Calculated properties

polar orthorhombic (Pca21) Hf0.5Zr0.5O2 with Al on 6.25% of the cation sites and Ta on 6.25% of the cation sites ((001) film at 0% biaxial strain, one quasi-random Hf14Zr14Al2Ta2O64 cell, single domain, axis 1 the long one and 3 along the polarization as counted from fluorite) was studied in DFT (LDA) (remark: not checked against measurements), where its piezoelectric constant d33,f of a clamped film (along its normal) equals -4.31 pm/V.
Within DFT-PBEsol, polar orthorhombic (Pca21) Hf0.5Zr0.5O2 with Ge on 6.25% of the cation sites and Ce on 6.25% of the cation sites (stress-free, one quasi-random Hf14Zr14Ge2Ce2O64 cell, single domain, axis 1 the long one and 3 along the polarization as counted from fluorite) (remark: not checked against measurements) is found to have a piezoelectric constant d33,f of a clamped film (along c) of -4.96 pm/V.